Computed values

hexagonal BaPt3AuGa in P-6m2 / DFT-r2SCAN / DOS at the Fermi level (SOC included) 0.34 per eV per atom
Mn3Pt12Sn in P4/mmm / DFT-r2SCAN / DOS at the Fermi level (SOC included) 0.70 per eV per atom
tetragonal TaPt6Ga in P4/mmm / DFT-r2SCAN / DOS at the Fermi level (SOC included) 0.17 per eV per atom
tetragonal Co3Pt in I4/mmm / DFT-r2SCAN / DOS at the Fermi level (SOC included) 0.86 per eV per atom / atomization energy per atom with SOC 4.83 eV atom⁻¹
tetragonal ZrRh2IrB in P4/mmm / DFT-r2SCAN / DOS at the Fermi level (SOC included) 0.04 per eV per atom / atomization energy per atom with SOC 6.49 eV atom⁻¹
hexagonal La10Sn3P3 in P-62m / DFT-r2SCAN / DOS at the Fermi level (SOC included) 0.78 per eV per atom
cubic MgFeIr2 in Fm-3m / DFT-r2SCAN / DOS at the Fermi level (SOC included) 0.35 per eV per atom / atomization energy per atom with SOC 5.04 eV atom⁻¹
tetragonal IrZn8 in I4/mmm / DFT-r2SCAN / DOS at the Fermi level (SOC included) 0.26 per eV per atom / atomization energy per atom with SOC 2.10 eV atom⁻¹
TaMo3Fe8 in P3m1 / DFT-r2SCAN / DOS at the Fermi level (SOC included) 0.59 per eV per atom
cubic MnPdPtCu in F-43m / DFT-r2SCAN / DOS at the Fermi level (SOC included) 0.23 per eV per atom
tetragonal Cs8Au5I in I-4 / DFT-r2SCAN / DOS at the Fermi level (SOC included) 0.84 per eV per atom
trigonal Pd4PtAu7 in P-3m1 / DFT-r2SCAN / DOS at the Fermi level (SOC included) 0.49 per eV per atom